With r²SCAN, we obtain for the In5PAs2Sb2(100) surface in Imm2 (6.6 Å film) a conduction band minimum below the vacuum level of 4.40 eV.

With HISS+SOC, we obtain for a (010)-oriented slab of ScAlO3 (about 8 Å thick (on the ordered crystal's own axes), with Ga for the outermost Sc) a conduction band minimum below the vacuum level of 2.68 eV.

With GGA-PBEsol, we obtain for the SnGeTe2(010) surface in Cm (6.4 Å film) a conduction band minimum below the vacuum level of 4.28 eV.

Calculations on the YAl3O6(001) surface in C2/c (10.2 Å film) with HSE06 yield a conduction band minimum below the vacuum level of 1.93 eV.

Calculations on the (001) surface of KBH4 in P42/nmc (6.5 Å film) with r²SCAN yield a conduction band minimum below the vacuum level of 0.43 eV.

Calculations on the (010) surface of BaAuSbSe3 in P21/m (8.1 Å film) with HSE06 yield a conduction band minimum below the vacuum level of 3.60 eV.

Calculations on S substituting for Se (site 2 of 5) in a sheet of W2Mo3Se10 (1 in 20) with r²SCAN (remark: doubtful) yield a conduction band minimum below the vacuum level of 3.97 eV.

With LDA, we obtain for the InGaF6(11-20) surface in R-3 (10.3 Å film) a conduction band minimum below the vacuum level of 6.94 eV.

Calculations on the HgSnS(010) surface in P21/m (9.9 Å film) with HSE06 yield a conduction band minimum below the vacuum level of 3.86 eV.

Calculations on the Ag2PbBr4(010) surface in C2/m (11.2 Å film) with HISS yield a conduction band minimum below the vacuum level of 3.64 eV.

Calculations on the Zn2WO4(001) surface in C2/c (6.5 Å film) with GGA-PBEsol (remark: doubtful: the cells may differ in a second way, such as a distortion that only some of them made, so their differences needn't come from the stated change) yield a conduction band minimum below the vacuum level of 3.65 eV.

With LDA, we obtain for a neutral Se vacancy (site 2 of 3) in a sheet of Hf2Pt2S3Se5 (36-atom cell) (remark: doubtful) a conduction band minimum below the vacuum level of 5.15 eV.

With GGA-PBEsol, we obtain for the CdZn4S2Te3(010) surface in Cm (8.3 Å film) a conduction band minimum below the vacuum level of 3.62 eV.

Calculations on the LaScO3(11-20) surface in P-6m2 (17.8 Å film) with mBEEF yield a conduction band minimum below the vacuum level of 4.07 eV.

With vdW-DF2, we obtain for the Cd2ZnTe3(010) surface in Cc (20.2 Å film) a conduction band minimum below the vacuum level of 4.58 eV.

Calculations on the TlHBr2(100) surface in I4/mcm (3.7 Å film) with r²SCAN yield a conduction band minimum below the vacuum level of 3.17 eV.